Calculated properties

PBEsol ΔSCF on HSE06 geometries run on Al2O3 film on the Al0.25Ga0.75N(0001) substrate, Ga atom (bonded to 3 N at 1.90 to 1.92 Å and 1 F at 1.98 Å; bonded to the added F; 1.2 Å into the Al0.25Ga0.75N from the interface at the Ga face (0001) of Al0.25Ga0.75N) at an O vacancy with added F (charge +1; 0.8 Å into the amorphous Al2O3 from the interface at the Ga face (0001) of Al0.25Ga0.75N) in a stack (remark: atoms' shifts narrowly missed their lab check; one small model of the interface; the glass has partly ordered) finished: core-level Ga 2p binding-energy shift (relative to the same atom without the defect) = 1.00 eV, initial-state part of the Ga 2p shift (relative to the same atom without the defect) = 1.01 eV, final-state (screening) part of the Ga 2p shift (relative to the same atom without the defect) = -0.01 eV
r2SCAN ΔSCF run on amorphous oxide of Ga and Zn in the atomic ratio 1:2, Ga atom (with a share of the trapped electrons; neighbours O at 1.88, 1.88 and 1.96 Å; nearest metal Zn at 2.37 Å; 1.71 Å from the defect) at an O vacancy (charge 0; the missing O was bonded to 1 Ga and 3 Zn; nearest metals Zn at 1.4 Å, Ga at 1.7 Å, Zn at 2.5 Å, Zn at 2.7 Å and Zn at 2.8 Å) (remark: not checked against measurements; a learned potential made the glass) finished: core-level Ga 2p binding-energy shift (relative to its element's mean in the defect-free film) = -0.56 eV
r2SCAN ΔSCF run on amorphous Ga-Zn oxide (Ga:Zn = 5:1), Ga atom (with a share of the trapped electrons; neighbours O at 1.87, 1.89 and 1.95 Å; nearest metal Ga at 2.39 Å; 4.68 Å from the defect) at interstitial H (charge -1; as a hydroxyl; nearest metals Ga at 2.4 Å, Zn at 2.5 Å, Zn at 2.5 Å, Ga at 2.6 Å and Ga at 2.7 Å) (remark: not checked against measurements; a learned potential made the glass; metals trap two of the electrons; includes a lasting rearrangement of the glass; without the cell's charged background, about 0.2 eV higher per unit of positive charge) finished: core-level Ga 2p binding-energy shift (relative to its element's mean in the defect-free film) = -0.23 eV
LAK ΔSCF on r2SCAN geometries run on amorphous In-Ga-Zn oxide (In:Ga:Zn = 3:2:1), Ga atom (neighbours O at 1.88, 1.91, 1.91 and 2.00 Å; H at 1.69 Å; nearest metal Zn at 2.91 Å; 1.69 Å from the defect) at interstitial H (charge -1; as H on metal; nearest metals Ga at 1.7 Å, In at 2.1 Å, In at 2.1 Å, In at 2.9 Å and Ga at 3.2 Å) (remark: not checked against measurements; a learned potential made the glass; usually not the lowest form at this charge; without the cell's charged background, about 0.2 eV higher per unit of positive charge) finished: core-level Ga 2p binding-energy shift (relative to its element's mean in the defect-free film) = -0.13 eV
LAK ΔSCF on r2SCAN geometries run on amorphous phase of In-Ga-Zn-O with 2:1:2 cation stoichiometry, Ga atom (neighbours O at 1.84, 1.86, 1.87 and 1.89 Å; nearest metal In at 2.96 Å), quenched, defect-free, sample ID 5 (remark: not checked against measurements; a learned potential made the glass) finished: core-level Ga 2p binding-energy shift (relative to its element's mean in the defect-free film) = -0.04 eV
r2SCAN ΔSCF run on beta-gallium oxide, (Ga_i + Zn_Ga) complex, charge +2, on the Ga site with 4 O at 1.84 to 1.87 Å, atom: Ga with 4 O at 1.81 to 1.94 Å, part of the defect (remark: such values missed their lab check, which had only other elements) finished: core-level Ga 2p binding-energy shift (relative to the mean over Ga's sites in the perfect crystal) = 1.17 eV, initial-state part of the Ga 2p shift (relative to the mean over Ga's sites in the perfect crystal) = 1.27 eV, final-state (screening) part of the Ga 2p shift (relative to the mean over Ga's sites in the perfect crystal) = -0.10 eV
HSE06 ΔSCF run on Al2SiO5 on GaN(0001), Ga atom (bonded to 3 N at 1.89 to 1.91 Å and 1 Cl at 2.40 Å; bonded to the added Cl; 1.2 Å into the GaN from the interface at the Ga face (0001) of GaN) at a Ga dangling bond (backed by three N) with added Cl (charge +2; at the interface at the Ga face (0001) of GaN) in a stack (remark: atoms' shifts narrowly missed their lab check; one small model of the interface; includes a wider rearrangement of the stack; atoms move off their sites) finished: core-level Ga 2p binding-energy shift (relative to the mean line inside the GaN without the defect) = 1.32 eV
LAK ΔSCF on r2SCAN geometries run on amorphous In-Ga-Zn oxide (In:Ga:Zn = 2:3:1), Ga atom (neighbours O at 1.85, 1.92, 1.94 and 2.00 Å; H at 1.70 Å; nearest metal Ga at 2.90 Å; 1.7 Å from the defect) at interstitial H (charge -1; as H on metal; nearest metals Ga at 1.7 Å, Zn at 1.8 Å, Ga at 2.7 Å, Ga at 3.1 Å and In at 3.2 Å) (remark: not checked against measurements; a learned potential made the glass; usually not the lowest form at this charge; without the cell's charged background, about 0.2 eV higher per unit of positive charge) finished: core-level Ga 2p binding-energy shift (relative to its element's mean in the defect-free film) = -0.11 eV